At the rev-vdW-DF2 level, V_N–Al_B pair in isolated 1L h-BN (remark: the conduction band edge is a weakly bound state; such values missed their lab check) shows a charge-state transition level (+1/0) under the CBM of 3.34 eV and a charge-state transition level (0/-1) under the CBM of 0.92 eV.
According to LAK on r2SCAN geometries, a Ga atom (bonded to 4 O; 3.65 Å from the defect) at an O vacancy holding two H (charge 0; as two H on metals; the missing O was bonded to 2 In and 1 Ga; nearest metals Ga at 1.9 Å, In at 2.1 Å, In at 2.2 Å, Ga at 3.6 Å and In at 3.7 Å) in amorphous ternary oxide containing indium and gallium in a mole ratio of 1 to 1 (remark: such values missed their lab check; a learned potential made the glass) has a C_Q(⁷¹Ga) of -18.0 MHz.